Simulation summary

[HSE06 ΔSCF on r2SCAN+rVV10 geometries] bare monoclinic-phase HfO2 (001) substrate, surface Hf atom (bonded to 5 O; 0.9 Å below the surface's top heavy atom; one of 4 alike) (remark: its lab check passed, but had no case like this; the surface is metastable, as it has a lower form; less sure for a transition metal in a compound): Hf 4f7/2 core-level shift with respect to the substrate line = 0.05 eV
[HSE06 ΔSCF on r2SCAN+rVV10 geometries] (101) surface of α-cristobalite SiO2 with a single-silanol density of 4.9 nm⁻², Hf atom (in C12H15HfO; bonded to O and 10 C, and to O of the surface) of the adsorbed product of the step O-Hf(MeCp)2(OMe)* + H2O + H2O → O-Hf(MeCp)2(OH)* + MeOH + H2O (earlier: Hf(MeCp)2Me(OMe) binds at O-H and loses Me as CH4), θ = 0.61 nm⁻² (remark: not checked against measurements; the product may have lower forms; less sure for a transition metal in a compound): core-level Hf 4f7/2 binding-energy shift (relative to Hf bonded to O and 11 C in gaseous Hf(MeCp)2Me(OMe)) = 1.15 eV